Simulation summary

| formula | space group | system | functional | isotropic ¹⁴N hyperfine coupling a [MHz] | axial ¹⁴N hyperfine coupling b (A∥ = a + 2b) [MHz] | quadrupole coupling eQVzz/h of ¹⁴N [MHz] | net spin on the atom (in its Voronoi cell) [electrons] |
|---|---|---|---|---|---|---|---|
| β-trisilicon tetranitride | No. 176 | defect pair of interstitial hydrogen and titanium substituting for silicon, charge -2, spin 1/2, about Cs symmetry, nucleus: N with 2 Si at 1.69 Å and 1 Ti at 2.07 Å, 2.07 Å from the atom with the most spin | PBEsol on HSE06 geometries | -5.52 | -0.54 | 1.23 | 0.023 |